InFeCu2S4 [I-42m] | r²SCAN | root-mean-square displacement of Cu along one axis at 298 K 0.123 angstrom | root-mean-square displacement of Fe along one axis at 298 K 0.098 angstrom | root-mean-square displacement of In along one axis at 298 K 0.105 angstrom | root-mean-square displacement of S along one axis at 298 K 0.099 angstrom
TiCrO3 [P1] | r2SCAN+U | root-mean-square displacement of Cr along one axis at 298 K 0.055 angstrom | root-mean-square displacement of Ti along one axis at 298 K 0.059 angstrom | root-mean-square displacement of O along one axis at 298 K 0.067 angstrom
V(PO4)F [C2/c] | r2SCAN+U | root-mean-square displacement of V along one axis at 298 K 0.068 angstrom | root-mean-square displacement of P along one axis at 298 K 0.067 angstrom | root-mean-square displacement of O along one axis at 298 K 0.091 angstrom | root-mean-square displacement of F along one axis at 298 K 0.097 angstrom
KNiP3O9 [R3] | r2SCAN+U | root-mean-square displacement of K along one axis at 298 K 0.135 angstrom | root-mean-square displacement of Ni along one axis at 298 K 0.077 angstrom | root-mean-square displacement of P along one axis at 298 K 0.080 angstrom | root-mean-square displacement of O along one axis at 298 K 0.101 angstrom
Ca3YTi4O12 [Pm] | r2SCAN+U | root-mean-square displacement of Ca along one axis at 298 K 0.081 angstrom | root-mean-square displacement of Y along one axis at 298 K 0.070 angstrom | root-mean-square displacement of Ti along one axis at 298 K 0.060 angstrom | root-mean-square displacement of O along one axis at 298 K 0.076 angstrom
AgSb2F12 [P-1] | r2SCAN+rVV10 | root-mean-square displacement of Ag along one axis at 298 K 0.122 angstrom | root-mean-square displacement of Sb along one axis at 298 K 0.116 angstrom | root-mean-square displacement of F along one axis at 298 K 0.154 angstrom
IrBa2O6 [P6_3mc] | r²SCAN | root-mean-square displacement of Ba along one axis at 298 K 0.100 angstrom | root-mean-square displacement of Ir along one axis at 298 K 0.081 angstrom | root-mean-square displacement of O along one axis at 298 K 0.114 angstrom
SrWON2 [Pca21] | r²SCAN | root-mean-square displacement of Sr along one axis at 298 K 0.081 angstrom | root-mean-square displacement of W along one axis at 298 K 0.055 angstrom | root-mean-square displacement of O along one axis at 298 K 0.088 angstrom | root-mean-square displacement of N along one axis at 298 K 0.081 angstrom
NbZnLaBaO6 [P1] | r²SCAN | root-mean-square displacement of Ba along one axis at 298 K 0.075 angstrom | root-mean-square displacement of La along one axis at 298 K 0.089 angstrom | root-mean-square displacement of Zn along one axis at 298 K 0.078 angstrom | root-mean-square displacement of Nb along one axis at 298 K 0.063 angstrom | root-mean-square displacement of O along one axis at 298 K 0.095 angstrom
CdCu2GeTeS3 [Cm] | r²SCAN | root-mean-square displacement of Cu along one axis at 298 K 0.132 angstrom | root-mean-square displacement of Cd along one axis at 298 K 0.125 angstrom | root-mean-square displacement of Ge along one axis at 298 K 0.091 angstrom | root-mean-square displacement of Te along one axis at 298 K 0.102 angstrom | root-mean-square displacement of S along one axis at 298 K 0.100 angstrom
AlGaMgTeSe3 [P1] | r2SCAN+rVV10 | root-mean-square displacement of Mg along one axis at 298 K 0.124 angstrom | root-mean-square displacement of Ga along one axis at 298 K 0.108 angstrom | root-mean-square displacement of Al along one axis at 298 K 0.110 angstrom | root-mean-square displacement of Te along one axis at 298 K 0.110 angstrom | root-mean-square displacement of Se along one axis at 298 K 0.110 angstrom
α-quartz beryllium fluoride [P3_121] | r²SCAN | root-mean-square displacement of Be along one axis at 298 K 0.103 angstrom | root-mean-square displacement of F along one axis at 298 K 0.131 angstrom
VCrMn2Se6 [R3] | r²SCAN | root-mean-square displacement of Mn along one axis at 298 K 0.092 angstrom | root-mean-square displacement of Cr along one axis at 298 K 0.085 angstrom | root-mean-square displacement of V along one axis at 298 K 0.090 angstrom | root-mean-square displacement of Se along one axis at 298 K 0.092 angstrom
Mg3Se2S [Cc] | r2SCAN+rVV10 | root-mean-square displacement of Mg along one axis at 298 K 0.119 angstrom | root-mean-square displacement of Se along one axis at 298 K 0.112 angstrom | root-mean-square displacement of S along one axis at 298 K 0.109 angstrom
GaAuS2 [Cc] | r²SCAN | root-mean-square displacement of Au along one axis at 298 K 0.123 angstrom | root-mean-square displacement of Ga along one axis at 298 K 0.106 angstrom | root-mean-square displacement of S along one axis at 298 K 0.109 angstrom
ordered MgSiAs0.5P1.5 [C2] | r²SCAN | root-mean-square displacement of Mg along one axis at 298 K 0.108 angstrom | root-mean-square displacement of Si along one axis at 298 K 0.083 angstrom | root-mean-square displacement of As along one axis at 298 K 0.089 angstrom | root-mean-square displacement of P along one axis at 298 K 0.088 angstrom
HfSrGe2O7 [C2] | r²SCAN | root-mean-square displacement of Sr along one axis at 298 K 0.099 angstrom | root-mean-square displacement of Hf along one axis at 298 K 0.063 angstrom | root-mean-square displacement of Ge along one axis at 298 K 0.066 angstrom | root-mean-square displacement of O along one axis at 298 K 0.093 angstrom
ZnTiS3O12 [R3c] | r²SCAN | root-mean-square displacement of Zn along one axis at 298 K 0.099 angstrom | root-mean-square displacement of Ti along one axis at 298 K 0.074 angstrom | root-mean-square displacement of S along one axis at 298 K 0.083 angstrom | root-mean-square displacement of O along one axis at 298 K 0.125 angstrom
AgHg2BS4 [Pmn21] | r²SCAN | root-mean-square displacement of Ag along one axis at 298 K 0.184 angstrom | root-mean-square displacement of Hg along one axis at 298 K 0.174 angstrom | root-mean-square displacement of B along one axis at 298 K 0.099 angstrom | root-mean-square displacement of S along one axis at 298 K 0.119 angstrom
BaFe2P2O8 [P1] | r2SCAN+U | root-mean-square displacement of Ba along one axis at 298 K 0.098 angstrom | root-mean-square displacement of Fe along one axis at 298 K 0.082 angstrom | root-mean-square displacement of P along one axis at 298 K 0.070 angstrom | root-mean-square displacement of O along one axis at 298 K 0.090 angstrom
GdNO5H2 [P2_1] | r2SCAN+rVV10 | root-mean-square displacement of Gd along one axis at 298 K 0.076 angstrom | root-mean-square displacement of N along one axis at 298 K 0.099 angstrom | root-mean-square displacement of H along one axis at 298 K 0.160 angstrom | root-mean-square displacement of O along one axis at 298 K 0.111 angstrom
Al2MnSeS3 [P1] | r²SCAN | root-mean-square displacement of Mn along one axis at 298 K 0.114 angstrom | root-mean-square displacement of Al along one axis at 298 K 0.099 angstrom | root-mean-square displacement of Se along one axis at 298 K 0.104 angstrom | root-mean-square displacement of S along one axis at 298 K 0.104 angstrom
AlCd2AgO4 [I-42m] | r²SCAN | root-mean-square displacement of Ag along one axis at 298 K 0.193 angstrom | root-mean-square displacement of Cd along one axis at 298 K 0.117 angstrom | root-mean-square displacement of Al along one axis at 298 K 0.095 angstrom | root-mean-square displacement of O along one axis at 298 K 0.115 angstrom
VAg2BaS4 [I222] | r²SCAN | root-mean-square displacement of Ag along one axis at 298 K 0.180 angstrom | root-mean-square displacement of Ba along one axis at 298 K 0.126 angstrom | root-mean-square displacement of V along one axis at 298 K 0.119 angstrom | root-mean-square displacement of S along one axis at 298 K 0.131 angstrom